First-principles data

An O atom (bonded to 1 In and 2 Ga at 1.83 to 2.14 Å) in a-InGaZnO₄ (cooling rate 3 K/ps) (defect-free, melt-quenched sample 7) was studied in r2SCAN (remark: such values missed their lab check; a learned potential made the glass), where its ¹⁷O quadrupolar coupling constant C_Q equals 5.59 MHz and its quadrupole asymmetry parameter η equals 0.62.